Simulation summary

Compound, System, Method, Remark, Result
CHC overlayer on HfN(100) with both Hf and N exposed, 1.03 nm² cell, rev-vdW-DF2, the surface itself rearranges; the program warned about an electronic state, electron work function at a surface coverage of 8.8 nm⁻² 3.56 eV; average Bader charge per adsorbate at a coverage of 8.8 nm⁻² -0.65 e; electron work function at a surface coverage of 9.7 nm⁻² 3.29 eV; average Bader charge per adsorbate at a coverage of 9.7 nm⁻² -0.67 e; electron work function at a surface coverage of 10.7 nm⁻² 3.62 eV; average Bader charge per adsorbate at a coverage of 10.7 nm⁻² -0.65 e
HfO2 in the polar orthorhombic Pca2_1 phase, "clamped to the polar phase's (011) plane at +2% biaxial strain, in its own lowest orientation", r2SCAN+rVV10, -, volume per cation 33.91 Å^3; mean in-plane stress (tensile positive) 7.2 GPa
AlH(N(CH3)3) on W(110), -, RPBE//rev-vdW-DF2, the same calculation in rev-vdW-DF2 missed its lab check, "E_form using solid Al and CH4, NH3 and H2 gases as references 1.33 eV"
"3-hexyne adsorbed on Ru(0001), with a quarter layer of O in hcp hollows (2×2)", "coverage 0.99 per nm², intact", r2SCAN+rVV10, not checked against measurements, adsorption energy (negative if bound) -3.28 eV
F atom loss from gaseous SiHFBr2 to form SiHBr2, -, PBE0-D3(BJ)//ωB97X-D3(BJ), not checked against measurements, dissociation energy at 0 K 6.23 eV
gaseous Rh(MeCp)(C2H4)2⁺, "doublet, cation of: bis(ethylene)(methylcyclopentadienyl)rhodium", ωB97X-D3(BJ), -, shortest centre–ligand Rh–C bond distance 2.167 Å; longest Rh–C distance from the central atom to a ligand 2.267 Å; C2H4-Rh-C2H4 angle 97 degrees; C2H4-Rh-MeCp angle 130 degrees
gas-phase electron-impact dissociative ionization IrCl(PF3)2 + e⁻ → Cl⁺ + Ir(PF3)2 + 2e⁻, -, B2GP-PLYP-D3(BJ)//ωB97X-D3(BJ), not checked against measurements, minimum energy thermochemically required for the reaction at 0 K 17.38 eV
amorphous Si3N4 with 4.3×10¹⁴ cm⁻² NH2 and 4.3×10¹⁴ cm⁻² NH, "(ethylcyclopentadienyl)(pyrrolyl)ruthenium adsorbed on a full inhibitor layer of acetylacetone (enol) (bound by Hacac + NH2* → C5H7O2* + NH3; 3.4 per nm²), less one molecule per cell,, 1.16 nm² cell", transition-state theory on rev-vdW-DF2//r2SCAN+rVV10, not checked against measurements; one patch of a glass that a learned potential made; the slab has a lower form; with estimated vibrations, Arrhenius activation energy of molecular desorption at 250 °C 0.61 eV; base-10 logarithm of the rate constant for desorption of the intact molecule in s⁻¹ at 150 °C 10.7; base-10 logarithm of the rate constant for desorption of the intact molecule in s⁻¹ at 250 °C 12.1; base-10 logarithm of the rate constant for desorption of the intact molecule in s⁻¹ at 350 °C 13.0
CH3C(CH)CH(ads) → CH3C(C)CH(ads) + H(ads) on Al3Sc(111) with mixed Al/Sc termination, -, harmonic transition-state theory on RPBE//rev-vdW-DF2, -, "lg(k_fwd/s⁻¹) at 200 °C -1.4; lg(k_fwd/s⁻¹) at 300 °C 1.2; lg(k_fwd/s⁻¹) at 400 °C 3.0; lg(k_rev/s⁻¹) at 300 °C, site-normalised, unit coverages 5.2"
a free-standing (010) film of 5 cation layers cut from β (C2/m) Ga2O3, "indexed on a 12.2 × 3.0 × 5.8 Å cell, bare", PBEsol on r2SCAN+rVV10 geometries, not checked against measurements; it may have no barrier to the lower form; only metastable, γ_surf (mean of both faces) 1.56 J m-2; energy relative to the bulk β (C2/m) phase 673.8 meV per cation; absolute vacuum-level difference between the two surfaces 0.73 eV
the gas-phase reaction BiMe2(nPr) → BiMe2 + nPr, -, a collision-limit estimate on ωB97M(2)//PBE0-D3(BJ), not checked against measurements, "log10 k∞ (s⁻¹), upper bound, 200 °C -3.7; log10 k∞ (s⁻¹), upper bound, 300 °C 0.4; log10 k∞ (s⁻¹), upper bound, 400 °C 3.2"
conversion of [Zn(H2O)6]²⁺ to the neutral complex [Zn(C4H4O4)(H2O)5] in aqueous solution by uptake of C4H4O4²⁻ and loss of H2O, "ligand, in any protonation state: succinate", LC-ωPBE-D3(BJ)/SMD//B3LYP-D4 with no outer waters, the same calculation in ωB97M-V/SMD missed its lab check; the method's mean absolute error on like measurements is 8.8 log units, log10 of the complex formation constant at 25 °C 10.5
CCHCHCHC* dissociation to CCHCCHC* + H* at the (0001) surface of cobalt, -, harmonic transition-state theory on optB88-vdW//rev-vdW-DF2, the same calculation in rev-vdW-DF2 missed its lab check on barriers, "lg(k_fwd/s⁻¹) at 200 °C 1.5; lg(k_fwd/s⁻¹) at 300 °C 3.5; lg(k_fwd/s⁻¹) at 400 °C 4.8; lg(k_rev/s⁻¹) at 300 °C, site-normalised, unit coverages 8.7"
"RhCl(CO)2 + CH3OH → RhH(CH3O)Cl(CO)2 (gas phase, oxidative addition)", -, transition-state theory with Eckart tunneling on ωB97M-V//ωB97X-D3(BJ), this method missed its lab check on rates; may be far slower at low pressure, "log10 rate constant (cm3 molecule-1 s-1, 100 °C, high-P limit) -25.6; log10 rate constant (cm3 molecule-1 s-1, 200 °C, high-P limit) -23.3; log10 rate constant (cm3 molecule-1 s-1, 300 °C, high-P limit) -21.7; log10 rate constant (cm3 molecule-1 s-1, 400 °C, high-P limit) -20.6"
amorphous InGaZnO4 with 6.9 OH per nm², "surface O atom (bonded to Ga and In, and to C of the adsorbate; 2.6 Å below the adsorbate-free surface's top heavy atom) beside intact adsorbed CO, coverage 0.86 per nm²", r2SCAN+rVV10, "one small patch, and a learned potential made the glass; the surface is metastable, as it has a lower form; at best metastable, as a reacted form is lower; a bond of the surface opens", bond length d(O-Ga) 1.91 Å; bond length d(O-In) 2.29 Å; O–C(ads) bond length 1.36 Å
gaseous InMe2(OH)⁺, "doublet, cation of: hydroxodimethylindium", ωB97X-D3(BJ), -, "q_Hirshfeld(In) 0.89 e; lowest sum of Hirshfeld atomic charges over one CH3 ligand 0.06 e; max. Hirshfeld charge on one Me ligand 0.24 e; Hirshfeld (stockholder) charge of coordinated OH -0.18 e; Hirshfeld ρs(In) 0.14; min. Hirshfeld spin pop., single CH3 ligand 0.09"